Crystal; System; Method; Remark; Mean number of cations bound to F; Mean bond length of F [Å]; Mean Bader charge of F [e]; Mean number of cations bound to N; Mean bond length of N [Å]; Mean Bader charge of N [e]
self-supporting (101)-cut sheet of tetragonal anatase (I41/amd) TiO2 made up of 6 layers of cations; 2×1 cell, bare, doped with 1 N for O and 1 F for O per 39 Å² cell, dopants in the middle layers; r²SCAN+rVV10; not checked against measurements; 3; 2.080; -0.78; 3; 1.870; -1.32